Calculated properties

[PBE+D3(BJ)] SnVS4 (space group No. 10) (remark: without LO-TO splitting): highest phonon wavenumber at q = 0 (without LO–TO splitting) = 334 1/cm
[DFT-LDA] GaBP2 (space group No. 115) (remark: doubtful: it includes the strain energy of another functional's geometry): E_mix (ref. GaP and BP, both F-43m) = 217.9 meV per atom